Computed values

Task: estimate the r2SCAN+rVV10 result for MnSnS<sub>4</sub> (P2/m) (FM).
Answer: cell parameter a 5.702 Å, b lattice parameter 3.535 Å, cell length c 6.131 Å, density ρ 4.057 g/cc, mean NN distance 2.411 Å and angle between the a and c axes of the conventional cell 90.31 degrees

Q: What does PBEsol give for MgZnPb<sub>4</sub>Sn<sub>2</sub>Se<sub>4</sub>S<sub>4</sub> (Pm)?
A: The cell parameter a is 7.153 Å, the b lattice parameter is 4.094 Å, the cell length c is 13.67 Å, the density ρ is 6.775 g/cc, the mean NN distance is 2.703 Å and the angle between the a and c axes of the conventional cell is 101.5 degrees.